LDA (VWN) predicts that epsilon-Cu₃Sn (space group Pmmn, orthorhombic) (+1.6% equibiaxial strain in (001)) has a calculated energy band gap of 0.00 eV. As measured, unstrained Cu3Sn (phase not stated) has a band gap of 0 eV (a metal, no gap).
r2SCAN gives Ti₂WIn (space group P4/mmm, tetragonal) (uniaxial [110] strain of +3%) a cell volume per atom of 17.6 Å³ per atom.